First-principles data

vdW-DF-cx run on calcium tantalum platinum silicide Ca2TaPt3Si4 (space group P-4m2, tetragonal) finished: density of states within about 0.4 eV of the Fermi energy = 0.410 states/eV per atom
LAK run on HfZr2Se2Te4 (space group Cm, monoclinic) finished: density of states within about 0.4 eV of the Fermi energy = 0.187 states/eV per atom